First-principles data

DFT-PBEsol gives orthorhombic lanthanum scandium indium nitride LaSc3InN5 in No. 44 a volume of 12.9 Å³/atom.
HSE06+D3(BJ) predicts that monoclinic carbon disulphide in No. 15 has a volume of 26.3 Å³/atom.